Simulation summary

At the LAK on r2SCAN geometries level, an O atom (bonded to 1 In and 2 Ga; to 2 In and 2 Ga without the defect; 3.28 Å from the defect) at an O vacancy (charge +2; the missing O was bonded to 2 In and 1 Ga; nearest metals Ga at 2.0 Å, In at 2.5 Å, In at 3.0 Å, In at 3.2 Å and Ga at 3.4 Å) in amorphous oxide of In and Ga in the atomic ratio 3:1 (remark: such values missed their lab check; a learned potential made the glass; includes a lasting rearrangement of the glass) shows a ¹⁷O QCC (C_Q) of 2.19 MHz.
According to ωB97M-V//r2SCAN+rVV10, the etch step (*CH2)(*O)2SiF + HF(g) + NH3(g) → (*O)2SiF2 + *CH3 + NH3(g) (HF breaking the Si-C back bond, with NH3 as the proton's relay; CH2 in place of one of the site's O neighbours) on hydroxylated (101) surface of α-cristobalite SiO₂ with 4.9 single silanol groups nm⁻² (simulation cell with a 1.63 nm² cross-section parallel to the surface) (remark: r2SCAN+rVV10 missed its lab check on barriers) has an activation energy from the adsorbed state of 2.26 eV, an E_TS − E_separated reactants of 0.87 eV and a barrier for the reverse step, starting from the adsorbed products of 1.92 eV.
According to HSE06-D3(BJ)//r2SCAN+rVV10, the etch step (*As)2(*AsH)InBr → the surface without it + InBr(g) (InBr leaving; once the site has reacted with 1 HBr) on unpassivated InAs(110) surface (simulation cell with a 1.57 nm² cross-section parallel to the surface) (remark: not checked against measurements) has a reaction energy including product desorption of 2.98 eV.
According to DD-PBE0 on HSE06 geometries, calcium substituting for hafnium in baddeleyite-type HfO₂ (charge -1, spin 1/2, about C1 symmetry, nucleus: O with 2 Hf at 1.96 to 2.04 Å and 1 Ca at 2.20 Å, 2.93 Å from the atom with the most spin) (remark: this charge is never the stable one) has a ¹⁷O isotropic hyperfine coupling constant of -3.69 MHz, a ¹⁷O dipolar hyperfine coupling T (A∥ = a_iso + 2T) of -3.26 MHz, a ¹⁷O nuclear quadrupole coupling e²Qq/h of 1.63 MHz and an integrated spin magnetization in the atom's Voronoi volume of 0.018 electrons.
At the HSE06 hybrid DFT level, an O vacancy with added 2 H near the interface of monoclinic HfO2(001) on amorphous SiO2 (0.7 Å into the monoclinic HfO2 from interface 1) (remark: one site in one model; not checked against measurements) shows a binding energy (positive if bound) relative to 2 separate atoms of interstitial H 4.7 Å into the monoclinic HfO2 (Fermi level at mid-gap of monoclinic HfO2) of 0.76 eV and a binding energy (positive if bound) relative to 2 separate atoms of interstitial H 4.7 Å into the monoclinic HfO2 (Fermi level at the CBM of monoclinic HfO2) of 1.14 eV.
At the transition-state theory on HSE06-D3(BJ)//r2SCAN+rVV10 level, the etch step (*N)SiF3 + HCl(g) → *NH + SiClF3(g) (HCl breaking the last Si-N back bond; once the site has reacted with 2 HF) on β-Si3N4(0001) with 6.0 OH and 6.0 NH per nm² (1.50 nm² cell) (remark: r2SCAN+rVV10 missed its lab check on barriers; a higher saddle may lie on the way; a proton is already shared or passed in the adsorbed state; other bonds change too; the reference surface relaxed to a lower form; the surface is metastable, as it has a lower form) shows a decadic logarithm of the barrier-crossing rate constant in s⁻¹ from the adsorbed state at 25 °C of -10.9, a decadic logarithm of the barrier-crossing rate constant in s⁻¹ from the adsorbed state at 250 °C of -0.7 and a decadic logarithm of the barrier-crossing rate constant in s⁻¹ from the adsorbed state at 600 °C of 4.8.
According to r2SCAN meta-GGA, Cr on Hf's site in HfZrO4 (space group Pc) (net spin 3 μB at charge -1 and 4 μB at charge -2) (remark: from an extrapolated curve; such values missed their lab check) has a Franck–Condon relaxation energy in charge state -2 after a vertical transition from charge state -1 of 1.03 eV and a dimensionless Huang–Rhys coupling constant S for the defect relaxing in charge state -2 from its charge -1 geometry of 27.
According to RPBE on r2SCAN geometries, solute Ca atoms in CuAl₂ (space group #140) (rich limits from the elemental reference phases or the onset of spontaneous vacancy formation, neglecting secondary compound phases) (remark: the same calculation in r2SCAN missed its lab check; this route is in doubt) has an activation energy for Al-vacancy-mediated diffusion at equilibrium under Cu-rich conditions, referenced to the most stable site of 1.51 eV and an equilibrium activation energy for diffusion by the Al vacancy mechanism, relative to its most stable site (Al-rich limit) of 1.74 eV.